DFT results

bulk solid W(C<sub>2</sub>HF<sub>6</sub>P)(CO)<sub>5</sub> (C<sub>2</sub>HF<sub>6</sub>P structure in SMILES: FC(F)(F)PC(F)(F)F), molecular crystal, space group P-1, Z = 2 in the primitive cell by r²SCAN+rVV10//rev-vdW-DF2 (remark: the same calculation in rev-vdW-DF2 missed its lab check on differences between like compounds; melting and decomposition are ignored; a very soft mode may overstate the entropy and pressure) → log₁₀[p<sub>vap</sub>(25 °C)/Pa] 0.8
solid Sr(C14H23)2(thf) (C14H23 has SMILES CC(C)c1cc(C(C)C)c(C(C)C)[cH-]1), molecular crystal, space group C2/c, Z = 2 in the primitive cell by PBE0-D4//rev-vdW-DF2 (remark: the same calculation in rev-vdW-DF2 missed its lab check on differences between like compounds; melting and decomposition are ignored; this method overstates metal-organics' vapor pressures, on average over tenfold) → log₁₀[p<sub>vap</sub>(25 °C)/Pa] -5.7, log₁₀[p<sub>vap</sub>(200 °C)/Pa] 3.7, log₁₀[p<sub>vap</sub>(250 °C)/Pa] 5.2, log₁₀[p<sub>vap</sub>(300 °C)/Pa] 6.5, T<sub>subl</sub> at p<sub>sat</sub> = 1 Torr 430 K
solid Cu(C5H2F7N2)2 (C5H2F7N2 has SMILES N=C(C(F)=C([NH-])C(F)(F)F)C(F)(F)F), molecular crystal, space group P42/n, Z = 4 in the primitive cell by PBE0-D4//rev-vdW-DF2 (remark: the same calculation in rev-vdW-DF2 missed its lab check on differences between like compounds; melting and decomposition are ignored; this method overstates metal-organics' vapor pressures, on average over tenfold) → log₁₀[p<sub>vap</sub>(25 °C)/Pa] -1.7, log₁₀[p<sub>vap</sub>(75 °C)/Pa] 0.9, log₁₀[p<sub>vap</sub>(125 °C)/Pa] 2.8, log₁₀[p<sub>vap</sub>(175 °C)/Pa] 4.3, T<sub>subl</sub> at p<sub>sat</sub> = 1 Torr 378 K
solid Zn2(S2CNEt2)2(Et)2, molecular crystal, space group P21/c, 2 formula units per primitive cell by r²SCAN+rVV10//rev-vdW-DF2 (remark: the same calculation in rev-vdW-DF2 missed its lab check on differences between like compounds; melting and decomposition are ignored) → log₁₀[p<sub>vap</sub>(100 °C)/Pa] -0.6
solid Ag4(C10H17N2)4 (C10H17N2 has SMILES CC1(C)CC2CC(C)(C)[N-]C2=N1), molecular crystal, space group Fddd, 2 formula units per primitive cell, an ordered model of a disordered crystal by r²SCAN-D4//rev-vdW-DF2 (remark: the same calculation in rev-vdW-DF2 missed its lab check on differences between like compounds; melting and decomposition are ignored; this method overstates metal-organics' vapor pressures, on average over tenfold) → log₁₀[p<sub>vap</sub>(25 °C)/Pa] -13.1, log₁₀[p<sub>vap</sub>(275 °C)/Pa] 2.3, log₁₀[p<sub>vap</sub>(325 °C)/Pa] 3.9, log₁₀[p<sub>vap</sub>(375 °C)/Pa] 5.1, T<sub>subl</sub> at p<sub>sat</sub> = 1 Torr 542 K
solid Au(C12H27P)(C6H9) (C12H27P has SMILES CC(C)(C)P(C(C)(C)C)C(C)(C)C, C6H9 has SMILES [C-]#CC(C)(C)C), molecular crystal, Pna2₁ symmetry, Z = 4 per primitive cell by PBE0-D4//rev-vdW-DF2 (remark: the same calculation in rev-vdW-DF2 missed its lab check on differences between like compounds; melting and decomposition are ignored; this method overstates metal-organics' vapor pressures, on average over tenfold; a very soft mode may overstate the entropy and pressure) → log₁₀[p<sub>vap</sub>(25 °C)/Pa] -4.1, log₁₀[p<sub>vap</sub>(150 °C)/Pa] 2.3, log₁₀[p<sub>vap</sub>(200 °C)/Pa] 3.9, log₁₀[p<sub>vap</sub>(250 °C)/Pa] 5.2, T<sub>subl</sub> at p<sub>sat</sub> = 1 Torr 417 K
solid Pd(C12H28NP2Te2)2 (C12H28NP2Te2 has SMILES CC(C)P(=[Te])(N=P([Te-])(C(C)C)C(C)C)C(C)C), molecular crystal, space group P-1, 1 formula unit per primitive cell by r²SCAN-D4//rev-vdW-DF2 (remark: the same calculation in rev-vdW-DF2 missed its lab check on differences between like compounds; melting and decomposition are ignored; this method overstates metal-organics' vapor pressures, on average over tenfold; a very soft mode may overstate the entropy and pressure) → log₁₀[p<sub>vap</sub>(25 °C)/Pa] -14.2, log₁₀[p<sub>vap</sub>(350 °C)/Pa] 3.6, log₁₀[p<sub>vap</sub>(400 °C)/Pa] 4.8, log₁₀[p<sub>vap</sub>(450 °C)/Pa] 5.8, T<sub>subl</sub> at p<sub>sat</sub> = 1 Torr 571 K
bulk solid OsF<sub>6</sub>, crystalline molecular solid, Pnma symmetry, primitive-cell Z = 4 by PBE0-D4//rev-vdW-DF2 (remark: the same calculation in rev-vdW-DF2 missed its lab check on differences between like compounds; melting and decomposition are ignored; the crystal's vibrations may need more k-points; the crystal's electronic state is unsure; a free molecule's electronic state is unsure) → log₁₀[p<sub>vap</sub>(-125 °C)/Pa] 1.9, log₁₀[p<sub>vap</sub>(-75 °C)/Pa] 4.9, log₁₀[p<sub>vap</sub>(-25 °C)/Pa] 6.7, log₁₀[p<sub>vap</sub>(25 °C)/Pa] 7.8, T<sub>subl</sub> at p<sub>sat</sub> = 1 Torr 151 K
solid Ga2(C4H11OSi)2(CH2SiMe3)4 (C4H11OSi has SMILES C[Si](C)(C)C[O-], CH2SiMe3 has SMILES C[Si](C)(C)[CH2-]), molecular crystal, space group P-1, 2 formula units per primitive cell by r²SCAN+rVV10//rev-vdW-DF2 (remark: the same calculation in rev-vdW-DF2 missed its lab check on differences between like compounds; melting and decomposition are ignored) → log₁₀[p<sub>vap</sub>(25 °C)/Pa] -7.1, log₁₀[p<sub>vap</sub>(150 °C)/Pa] 1.1, log₁₀[p<sub>vap</sub>(200 °C)/Pa] 3.2, log₁₀[p<sub>vap</sub>(250 °C)/Pa] 4.8, T<sub>subl</sub> at p<sub>sat</sub> = 1 Torr 447 K
solid Fe(C5H4Me)2, molecular crystal, space group P21/c, Z = 4 in the primitive cell by rev-vdW-DF2 (remark: this method missed its lab check on differences between like compounds; melting and decomposition are ignored; this method overstates metal-organics' vapor pressures, on average over tenfold; this functional's sublimation energies depend on the pseudopotentials) → log₁₀[p<sub>vap</sub>(25 °C)/Pa] 0.1, log₁₀[p<sub>vap</sub>(75 °C)/Pa] 2.2, log₁₀[p<sub>vap</sub>(125 °C)/Pa] 3.9, T<sub>subl</sub> at p<sub>sat</sub> = 1 Torr 345 K
solid Fe(C9H14P)(C5H5) (C9H14P has SMILES CC(C)(C)[PH+]=C1C=CC=C1), molecular crystal, space group P212121, 4 formula units per primitive cell by r²SCAN-D4//rev-vdW-DF2 (remark: the same calculation in rev-vdW-DF2 missed its lab check on differences between like compounds; melting and decomposition are ignored; this method overstates metal-organics' vapor pressures, on average over tenfold) → log₁₀[p<sub>vap</sub>(25 °C)/Pa] 0.8, log₁₀[p<sub>vap</sub>(50 °C)/Pa] 2.1, log₁₀[p<sub>vap</sub>(100 °C)/Pa] 4.0, log₁₀[p<sub>vap</sub>(150 °C)/Pa] 5.5, T<sub>subl</sub> at p<sub>sat</sub> = 1 Torr 324 K
solid Zn(C8H14NO)2 (C8H14NO has SMILES CCCN=C(C)C=C(C)[O-]), molecular solid, SG C2, 2 f.u./primitive cell by PBE0-D4//rev-vdW-DF2 (remark: the same calculation in rev-vdW-DF2 missed its lab check on differences between like compounds; melting and decomposition are ignored; this method overstates metal-organics' vapor pressures, on average over tenfold) → log₁₀[p<sub>vap</sub>(25 °C)/Pa] -2.7, log₁₀[p<sub>vap</sub>(125 °C)/Pa] 2.7, log₁₀[p<sub>vap</sub>(175 °C)/Pa] 4.4, log₁₀[p<sub>vap</sub>(225 °C)/Pa] 5.8, T<sub>subl</sub> at p<sub>sat</sub> = 1 Torr 385 K
solid Mg2(thd)2(dmamp)2, molecular crystal, space group P-1, 1 formula unit per primitive cell by r²SCAN-D4//rev-vdW-DF2 (remark: the same calculation in rev-vdW-DF2 missed its lab check on differences between like compounds; melting and decomposition are ignored; this method overstates metal-organics' vapor pressures, on average over tenfold; a very soft mode may overstate the entropy and pressure) → log₁₀[p<sub>vap</sub>(25 °C)/Pa] -4.3, log₁₀[p<sub>vap</sub>(150 °C)/Pa] 3.2, log₁₀[p<sub>vap</sub>(200 °C)/Pa] 5.1, log₁₀[p<sub>vap</sub>(250 °C)/Pa] 6.6, T<sub>subl</sub> at p<sub>sat</sub> = 1 Torr 399 K
solid Co(hfac)2(H2O)2, molecular crystal, space group C2/c, Z = 2 in the primitive cell by rev-vdW-DF2 (remark: this method missed its lab check on differences between like compounds; melting and decomposition are ignored; this method overstates metal-organics' vapor pressures, on average over tenfold; the crystal has an imaginary mode; a very soft mode may overstate the entropy and pressure; this functional's sublimation energies depend on the pseudopotentials) → log₁₀[p<sub>vap</sub>(25 °C)/Pa] -6.8, log₁₀[p<sub>vap</sub>(125 °C)/Pa] 0.2, log₁₀[p<sub>vap</sub>(175 °C)/Pa] 2.4, log₁₀[p<sub>vap</sub>(225 °C)/Pa] 4.3, T<sub>subl</sub> at p<sub>sat</sub> = 1 Torr 440 K
solid Hf(C8H13O3)4 (C8H13O3 has SMILES CC([O-])=CC(=O)OC(C)(C)C), hypothetical molecular crystal isostructural with its zirconium counterpart, space group I41/a, 2 formula units per primitive cell by r²SCAN-D4//rev-vdW-DF2 (remark: the same calculation in rev-vdW-DF2 missed its lab check on differences between like compounds; melting and decomposition are ignored; this method overstates metal-organics' vapor pressures, on average over tenfold; a very soft mode may overstate the entropy and pressure) → log₁₀[p<sub>vap</sub>(25 °C)/Pa] -8.4, log₁₀[p<sub>vap</sub>(200 °C)/Pa] 2.6, log₁₀[p<sub>vap</sub>(300 °C)/Pa] 5.8
solid In2(mmp)2(Me)4, molecular crystal, space group P21/c, Z = 2 in the primitive cell by r²SCAN+rVV10//rev-vdW-DF2 (remark: the same calculation in rev-vdW-DF2 missed its lab check on differences between like compounds; melting and decomposition are ignored) → log₁₀[p<sub>vap</sub>(25 °C)/Pa] -3.9, log₁₀[p<sub>vap</sub>(75 °C)/Pa] -0.8, log₁₀[p<sub>vap</sub>(125 °C)/Pa] 1.4, log₁₀[p<sub>vap</sub>(175 °C)/Pa] 3.2, T<sub>subl</sub> at p<sub>sat</sub> = 1 Torr 416 K